Computed values

VCuAl (P4/nmm, no. 129), tungsten incorporated on the vanadium sublattice, 1-in-8 replacement; r²SCAN; ΔE_sub 0.33 eV
CoNiSi2 (P2_1, no. 4); GGA-PBEsol; ΔH_f -0.64 eV per atom
Cu2PtC6N8H6 (P-3m1, no. 164), neutral copper vacancy, 69-atom supercell; HSE06+D3(BJ); theoretical max. energy gap near E_F 3.359 eV; theoretical ε(lowest unoccupied) − ε(highest occupied) 0.000 eV; total spin magnetic moment of the cell 1 μ_B; highest spin magnetic moment among all atomic sites 0.293 μ_B
Ga3Al3As2Sb4 (Pmm2), neutral As interstitial, 24-atom cell, from the pure elements; r2SCAN+SOC (remark: doubtful: it includes the strain energy of another functional's geometry); formation energy 2.44 eV
Na2MnSnSe4 (P-4, no. 81); HSE; theoretical max. energy gap near E_F 2.345 eV; theoretical ε(lowest unoccupied) − ε(highest occupied) 2.345 eV; highest spin magnetic moment among all atomic sites 4.498 μ_B
Nb2Ga3Al3 (P-4m2); DFT-LDA; theoretical ε(lowest unoccupied) − ε(highest occupied) 0.000 eV
Mg2MnO3 (C2/m, no. 12); AM05; highest spin magnetic moment among all atomic sites 4.425 μ_B
In4AlAs4Sb (Cm, no. 8); B1WC; theoretical E_g 0.48 eV
lithium antimonate (LiSbO3) (R-3c, no. 167), (11-20) facet, 7.8 Å thick film; HSE; surface energy per unit area 1.59 J/m2
Ti4Zn (I4/mmm), neutral Ti vacancy (next to 8 Ti and 4 Zn), 25-atom cell; DFT-LDA; DOS near E_F (about ±0.4 eV) 1.246 states/eV per atom
ScZnIn (P6_3mc, no. 186); BEEF-vdW; theoretical E_g 0.00 eV
MgY2Al (P4/mmm); HSE03; DOS near E_F (about ±0.4 eV) 0.601 states/eV per atom
CdSiP2 (I-42d), Mn substituting for Cd, 1 in 10; SevenNet-0 (machine-learned potential); ΔE_sub 0.17 eV
InGaSe2 (P3m1, no. 156), 2D sheet, 3 layers thick; r²SCAN (remark: doubtful); electron affinity χ 4.26 eV
Ni2CuAl2 (R3m), (11-20) surface, 8.0 Å film; DFT-LDA; WF 4.47 eV
Ba2TiSnO6 (Amm2, no. 38), neutral barium self-interstitial, 30-atom supercell; r²SCAN; displacement d_max of the most displaced host atom 0.837 angstrom
hexagonal-diamond germanium (P6_3/mmc, no. 194); MGGAC; median photon energy of the optical transitions 4.190 eV
gadolinium nickelate (GdNiO3) (R-3c, no. 167); r²SCAN; DOS near E_F (about ±0.4 eV) 0.115 states/eV per atom; spin polarization around the Fermi energy 97.41 %; polycrystalline shear modulus in the Voigt-Reuss-Hill approximation 82.16 GPa; E_VRH 216.9 GPa; C11 315.4 GPa; C12 179.2 GPa
Ra2SrCd6As6 (P-31m, no. 162); GGA-PBEsol; ΔH_f -0.58 eV per atom
MgPd2Ga (Fm-3m), neutral Ga vacancy, 32-atom cell, from the pure elements; BEEF-vdW; formation energy 1.89 eV
Mn2Ni3Si (P63/mmc), Sn substituting for Si, 1 in 6; GGA-PBEsol; ΔE_sub 1.88 eV
Ca2Cu (Pnma, no. 62); r²SCAN; DOS near E_F (about ±0.4 eV) 0.734 states/eV per atom
Ni8PdAuSn2 (P-1, no. 2); GGA-PBEsol; ΔH_f -0.11 eV per atom
KO2Cl (Cmcm, no. 63), tellurium incorporated on the chlorine sublattice, 1-in-8 replacement; r²SCAN; ΔE_sub -1.59 eV
(110)-oriented YbPb surface (P4/mmm, no. 123), 5.0 Å thick film; MVS; WF 2.69 eV
(100)-oriented LaSc2Ga2 surface (I4/mmm, no. 139), 4.4 Å thick film; DFT-LDA; DOS near E_F (about ±0.2 eV) 1.126 states/eV per atom
GaB4P5 (Imm2), Al substituting for B (site 1 of 2), 1 in 12; DSH; theoretical max. energy gap near E_F 1.216 eV; theoretical ε(lowest unoccupied) − ε(highest occupied) 1.216 eV
magnesium heptaboride (MgB7) (Imma, no. 74); HSE (remark: doubtful: it includes the strain energy of another functional's geometry); ΔH_f -0.15 eV per atom
Cu2Ni3Ge2 (R-3m, no. 166); DFT-LDA; DOS near E_F (about ±0.2 eV) 0.448 states/eV per atom
BaPdCl4 (Pbcn, no. 60); HSE12s; theoretical max. energy gap near E_F 3.530 eV; theoretical ε(lowest unoccupied) − ε(highest occupied) 3.530 eV
NaBiHf2O6 (C2/m, no. 12), neutral oxygen vacancy (3-fold site), 30-atom supercell; HSE; theoretical max. energy gap near E_F 2.450 eV; theoretical ε(lowest unoccupied) − ε(highest occupied) 2.450 eV
strontium zirconate (SrZrO3) (Pnma, no. 62), lead incorporated on the zirconium sublattice, 1-in-8 replacement; optB86b-vdW; theoretical max. energy gap near E_F 2.810 eV; theoretical ε(lowest unoccupied) − ε(highest occupied) 2.810 eV